Calculated properties

When SnGeO4 (space group P-42_1m) is calculated with PBE+D3(BJ) (remark: doubtful: it includes the strain energy of another functional's geometry), the ΔEf is -1.59 eV atom⁻¹.
When a two-dimensional structure of BiSbSeTe2 (space group R3m) (1L nanosheet) is calculated with RPBE+D3 (remark: doubtful: differences from other cells or methods may come from unequal k-meshes, smearings or other settings), the electron effective mass is 0.10 m0.
We ran r²SCAN on TaW2MoN4 (space group P-3m1) and found that its length of lattice vector a is 2.857 Å and its c-axis lattice parameter is 11.60 Å.
We ran LDA on PtSTe (space group P3m1) and found that its DOS near EF (about ±0.2 eV) is 0.271 states/eV per atom and its mean Fermi speed is 5.015 10⁵ m/s.
We ran PBE+D3(BJ) on Si substituting for Al in Al2GaB3N3P3 (space group P-62m) (1 in 6) and found that its substitutional energy is -0.22 eV.
We ran PET-OMat-S (machine-learned potential) on a (11-20)-oriented NaBiSe2 surface (space group R3m) (slab thickness = 7.4 Å) and found that its surface formation energy is 0.13 J/m².
When a sheet of Ga2TeSe (space group Cm) (2 layers) is calculated with PBE+D3 (remark: doubtful), the valence band maximum below the vacuum level is 4.71 eV.
We ran r²SCAN on the point defect Si_{Ga} in GaAlNP (space group Pmm2) (sublattice concentration 1/8) and found that its DOS near EF (about ±0.4 eV) is 0.057 states/eV per atom.
When a (100)-oriented W2Mo5 surface (space group C2/m) (slab thickness = 9.4 Å) is calculated with PBEsol, the computed VBM–CBM gap is 0.00 eV.
We ran PBEsol+D3 on a two-dimensional structure of In2PBr (space group Pmn2_1) (1L nanosheet) and found that its valence band maximum below the vacuum level is 5.31 eV.
We ran PBEsol on MgAu2PbSn2 (space group R3m) and found that its length of lattice vector a is 4.599 Å, its c-axis lattice parameter is 23.84 Å, its mass density is 9.841 g/cm^3, its average nearest-neighbor distance is 2.798 Å and its shortest nearest-neighbor distance is 2.735 Å.
When ZrTiO4 (space group I-4m2) is calculated with PBE (remark: doubtful: it includes the strain energy of another functional's geometry), the ΔEf is -3.20 eV atom⁻¹. Experiment gives ZrTiO4 (Pbcn) a formation enthalpy of -2024.1 kJ/mol (298 K).
We ran PBE on the point defect Sb_{Sn} in cubic Nb3Sn (doped with 12.5% antimony) and found that its length of lattice vector a is 5.312 Å, its mean dopant–neighbour distance over the 12 closest atoms is 2.958 Å and its change in cell volume per atom is -0.210 %.
We ran PET-OMAD-S (machine-learned potential) on the neutral point defect Si_{Sn} in SnSi5C6 (space group P3m1) (48-site supercell, all Δμ = 0 relative to the elemental phases) and found that its defect formation energy is -3.21 eV.
We ran SevenNet-l3i5 (machine-learned potential) on 1T-PtTe2 and found that its ΔEf is -0.43 eV atom⁻¹. When it is measured, the formation enthalpy is -14 kcal/mol (298 K).
We ran HSEsol on Cs2MgZnF6 (space group Fm-3m) and found that its computed VBM–CBM gap is 7.61 eV.
We ran r²SCAN on the neutral point defect Vac_{Al} in MgCu2-type SrAl2 (strontium-rich, 48 atoms/cell) (remark: doubtful) and found that its defect formation energy is 0.73 eV.
We ran LDA on a (010)-oriented ZrTiSi2 surface (space group Pmc2_1) (slab thickness = 5.2 Å) and found that its vacuum work function is 4.15 eV.
We ran PBEsol on the neutral point defect Vac_{Cd} (next to 1 S and 3 Te) in Cd2STe (space group R3m) (simulation box of 28 atoms) and found that its mean radial shift ⟨Δr⟩ of the defect's first neighbours (negative if inward) is -0.372 Å and its greatest distance moved by any host atom is 0.458 Å.
When a (010)-oriented α-PbF2 surface (slab thickness = 5.8 Å) is calculated with PBE0@PBE, the valence band maximum below the vacuum level is 7.58 eV.
When a (100)-oriented GeSiO4 surface (space group Cmmm) (slab thickness = 15.3 Å) is calculated with rSCAN, the valence band maximum below the vacuum level is 8.43 eV.
We ran r²SCAN on Cd2ZnTe3 (space group Pm) and found that its mass density is 5.666 g/cm^3, its average nearest-neighbor distance is 2.726 Å, its length of lattice vector a is 7.860 Å, its lattice constant b is 4.520 Å, its c-axis lattice parameter is 11.10 Å and its conventional unit cell angle β is 90.07 °.
When CoAl2 (space group P-3m1) is calculated with PBEsol, the lowest zone-center optical phonon frequency (negative if imaginary) is 172.1 1/cm.
When Pb2Si4C5Ge (space group Cm) is calculated with PBE+D3(BJ) (remark: doubtful: it includes the strain energy of another functional's geometry), the ΔEf is 0.50 eV atom⁻¹.